First-principles data

compound, space group, system, method, remark, result
C at the Σ3 (110) twist grain boundary in bcc Mo, -, "interstitial, 2.37 solute atoms per nm²", PBEsol + Landauer transport, the same calculation in r2SCAN missed its lab check on pure metals' clean boundaries; may not be converged, specific resistance added to the clean boundary's 0.088 fΩ m²; specific resistance 0.829 fΩ m²; mean electron reflection probability 49.8 %; Landauer conductance per area 0.6010 ×10¹⁵ S/m²
hydrogenated amorphous silicon-carbon alloy (a-SiC:H) with 42 at.% H (model composition Si40C44H60), -, "reaction Si-CH3 + HF → Si-F + CH4 of one molecule with one Si-CH3 bond, at one 1.88 Å bond picked as typical, with the attacked Si bonded to 4 C, and the leaving C to 3 H and 1 Si at angles of 106°, 108° and 120° to the bond, before the molecule comes", r2SCAN+rVV10, the glass is a bond-switching model, Bader charge of the attacked Si 2.78 e; Bader charge of the leaving C -0.73 e
bare Ru(0001), -, "surface Ru atom (bonded to 9 Ru, and to N and Ti of the adsorbate; 0.1 Å above the adsorbate-free surface's top heavy atom; one of 2 alike) beside the adsorbed product of the step Ti(NMe2)3* → Ti(NMe2)2* + NMe2* (earlier: Ti(NMe2)4 dissociates at its bond to NMe2), coverage 0.99 per nm²", r2SCAN on r2SCAN+rVV10 geometries, the product may have lower forms, "Bader charge of Ru (ground state) 0.11 e; Bader charge of Ru (with the core hole, counting its charge) -0.18 e"
a-InGaZnO4 model prepared by cooling at 3 K/ps, -, "In atom (bonded to 6 O at 2.08 to 2.36 Å), defect-free, quenched sample 1", r2SCAN with semicore states, "such values missed their lab check, which had only other elements; a learned potential made the glass; the sign means little, as η is near 1", quadrupole coupling C_Q of ¹¹⁵In 256 MHz
MoF2* + H* → MoF* + HF* on the Mo/N-terminated β-Mo2N(001) surface, -, -, rev-vdW-DF2, this method puts whole depositions too far uphill, reaction energy (each species adsorbed separately) 1.68 eV
CH4 adsorption on fluorinated rutile-phase TiO2(110) (5.2 F_t and 5.2 F_br per nm²), -, "coverage 0.87 per nm², intact", HSE06-D3//r2SCAN+rVV10, "not checked against measurements; depends on the slab's thickness; the surface is metastable, as it has a lower form", adsorption energy (negative if bound) -0.17 eV
Rh(acac)(CO)2 adsorbed on Rh(111), -, acac: acetylacetonate, r2SCAN+rVV10//rev-vdW-DF2, the same calculation in rev-vdW-DF2 missed its lab check; the slab's lower magnetic state isn't used, "adsorption energy (negative if bound) -3.95 eV; formation energy (against Rh(s), CH4(g), H2O(g) and H2(g)) 7.03 eV"
silicon nitride (Si3N4), -, "N recoil, β-Si3N4 structure, on a threefold axis, bonded to 3 Si, 182-atom cell at 0 K, kicked along [-0.81 1 -0.19 -0.42], 18° from pointing at a bonded neighbour, on a line that passes 0.6 Å from the Si atom 1.6 Å ahead, one trajectory after a recoil of 32.6 eV", r2SCAN molecular dynamics, -, distance of the struck atom from its site (at 291.49 fs) 3.00 Å
Cu self-diffusion along the coincidence interface of Cu(111) with Mo(110), -, "matched at 10:8 surface cells, rotated by 5.3°, Mo strained by 0.3% and -1.7%", DFT-PBEsol, the same calculation in r2SCAN missed its lab check; an idealized interface, formation energy of the Cu vacancy 1.08 eV; formation energy of the Cu self-interstitial 2.66 eV
substitutional S on Al sites at the (112)[1-10] symmetric tilt grain boundary of θ-phase CuAl2, -, one solute atom per 0.83 nm², DFT-PBEsol, not checked against measurements, segregation energy from a substitutional site in bulk CuAl2 (negative if bound) (most stable site) -0.42 eV
non-crystalline HfO2 with 6.7 surface OH groups per square nanometer, -, "reaction RuCp2 → Ru(C5H5)* + C5H5* (RuCp2 = bis(cyclopentadienyl)ruthenium), 1.19 nm² cell, gas at 10 Pa", transition-state theory on optB88-vdW//r2SCAN+rVV10, "r2SCAN+rVV10 missed its lab check on sticking probabilities; a higher saddle may lie on the way; a lower path may exist; crowded by its periodic images; one patch of a glass that a learned potential made; the product can fall back, so it assumes a further step that takes 1 s; the saddle covers only part of the step; the saddle may be that of another motion; with estimated vibrations", "log10 of the net rate per site in s⁻¹, ignoring competing reactions (150 °C) -24.1; log10 of the net rate per site in s⁻¹, ignoring competing reactions (250 °C) -21.8; log10 of the net rate per site in s⁻¹, ignoring competing reactions (350 °C) -20.5; log10 of the net rate per site in s⁻¹, ignoring competing reactions (450 °C) -19.6"
"freestanding (001)-oriented Hf0.5Zr0.5O2 thin film 4 cation layers thick, cut from the ferroelectric orthorhombic Pca2_1 phase", -, "polar axis c, Hf and Zr in alternate planes, 1×2 cell, with 1 × (O²⁻ added on the positive face and O²⁻ taken off on the negative face) per 53 Å² cell", r2SCAN+rVV10, not checked against measurements; it may have no barrier to the lower form; only metastable; the k-mesh can miss a band edge, "electron affinity (from the bulk band edge, polarization's positive face) 3.84 eV; electron affinity (from the bulk band edge, polarization's negative face) 3.12 eV"
reaction Ir(acac)(CO)2(g) + 2 AlI3(g) → IrAl(s) + Al(acac)I2(g) + 2 CO(g) + 2 I2(g), -, acac: acetylacetonate, ωB97M-V with measured sublimation enthalpies and rev-vdW-DF2's formation energy of the solid, this method missed its lab check, reaction enthalpy at 298 K 0.36 eV
gaseous AlF3(SMe2), -, name: (dimethyl sulfide)trifluoroaluminium, ωB97M-V without VV10//ωB97X-D3(BJ), -, dipole moment 6.00 D
α-quartz silica, -, "vacant O site neighboring a substitutional Ge impurity at the Si site, charge +1, spin 1/2, about C1 symmetry, nucleus: Si with 4 O at 1.58 to 1.81 Å, part of the defect, 4.37 Å from the atom with the most spin", r2SCAN on HSE06 geometries, this charge is never the stable one, net spin on the atom (in its Voronoi cell) 0.001 electrons
diamond cubic silicon, "Fd-3m, no. 227", "substitutional Fe atom, charge 0, spin 2, about Cs symmetry, nucleus: Si with 4 Si at 2.35 to 2.36 Å, 5.94 Å from the atom with the most spin, mean of 2 alike", DFT-HSE06, the isotropic part lacks core polarization, isotropic ²⁹Si hyperfine coupling a -3.65 MHz; axial ²⁹Si hyperfine coupling b (A∥ = a + 2b) -0.67 MHz
"vacancy-compensated Sb-doped Hf0.5Zr0.5O2 (monoclinic, P21/c) with 12.5% Sb on cation sites and 3.12% vacancies on O sites", -, "stress-free, one quasi-random Hf14Zr14Sb4O62 cell", DFT-HSE06, not checked against measurements, mean optical permittivity 4.56
"surface reaction Ti(NH3)I3_ads → Ti(NH2)I3_ads + H_ads on TiN(100), N/Ti termination", -, -, rev-vdW-DF2, -, N-H distance in the transition state (breaking bond) 1.37 Å; magnitude of the transition state's imaginary frequency (rigid slab) 1413 cm-1; net Bader charge on the adsorbate in the transition state -0.36 e; zero-point correction to the forward barrier -0.13 eV
amorphous carbon-doped silicon oxide (SiCOH) with a methyl/Si molar ratio of two thirds (represented by Si27C18O45H54), -, "one N2 molecule, at one cell's bottleneck, centred 1.8 Å from the nearest atom of the undisturbed glass, closest contact N to H 2.45 Å, at the transition state", r2SCAN+rVV10, "the glass is a bond-switching model; the gas only turns or shifts at the saddle; the top is approximate, as no saddle converged", harmonic wavenumber of the guest with the glass held still (highest mode) 2490 cm-1; harmonic wavenumber of the guest with the glass held still (2nd highest mode) 130 cm-1; harmonic wavenumber of the guest with the glass held still (3rd highest mode) 130 cm-1; harmonic wavenumber of the guest with the glass held still (4th highest mode) 120 cm-1; harmonic wavenumber of the guest with the glass held still (5th highest mode) 100 cm-1
gas-phase ligand exchange Cu(Me-amd) + AlH3 → CuH + AlH2(Me-amd), -, "Me-amd: N,N'-dimethylacetamidinate", transition-state theory with Eckart tunneling on CCSD(T)//ωB97X-D3(BJ), "not checked against measurements; in ωB97M-V at 300 °C it's limited by collisions, so only an upper bound; overstated, as the saddle lies below the reactants; the pair may be trapped as a complex; its basis overbinds saddles with such heavy atoms, so the barrier is probably too low", "log10 of the rate constant in cm³ molecule⁻¹ s⁻¹ (100 °C, high-pressure limit) -9.4; log10 of the rate constant in cm³ molecule⁻¹ s⁻¹ (200 °C, high-pressure limit) -9.3; log10 of the rate constant in cm³ molecule⁻¹ s⁻¹ (300 °C, high-pressure limit) -9.3; log10 of the rate constant in cm³ molecule⁻¹ s⁻¹ (400 °C, high-pressure limit) -9.2"
amorphous organosilicate dielectric (SiCOH) with a CH2 bridge fraction of 0.25 (model composition Si32C16O48H32), -, "reaction Si-C + HCl → Si-Cl + H-C of one molecule with one Si-C bond, at one 1.86 Å bond picked as typical, with the attacked Si bonded to 2 O and 2 C, and the leaving C to 2 H and 2 Si at angles of 107°, 110° and 115° to the bond", r2SCAN on r2SCAN+rVV10 geometries, "barely checked against measurements; the glass is a bond-switching model; probably about 0.2 eV too low, to judge by coupled cluster on molecules", transition-state energy (relative to the free gas and the empty glass) 2.06 eV; activation barrier (from the molecule's lowest state beside the bond) 1.75 eV
monoclinic ordered Ga0.125Al0.875N, "Cm, no. 8", "substitutional O impurity at the N site, an ordered alloy, on the 4b site with 3 Al + 1 Ga neighbours at a mean 1.90 Å", DFT-r2SCAN, -, unpaired electrons (charge 0) 1
CCHCH(O)CHC* → CCHCHO* + CHC* on Ir(111), -, -, harmonic transition-state theory on rev-vdW-DF2, this method missed its lab check on barriers, "log10 of the forward rate constant in s⁻¹ (200 °C) 5.2; log10 of the forward rate constant in s⁻¹ (300 °C) 6.7; log10 of the forward rate constant in s⁻¹ (400 °C) 7.8; log10 of the backward rate constant in s⁻¹ (300 °C, per site at unit coverages) 5.7"
hydroxylated (0001) surface of α-Al2O3 with a bridging OH density of 15.3 nm⁻², -, "Cl atom (in Cl4Mo; bonded to Mo; one of 4 alike) of the adsorbed product of the step O-H* + MoCl5 → O-MoCl4* + HCl, coverage 0.73 per nm²", r2SCAN+rVV10, the product may have lower forms, bond length Cl-Mo 2.32 Å; height above the adsorbate-free surface's top heavy atom 3.0 Å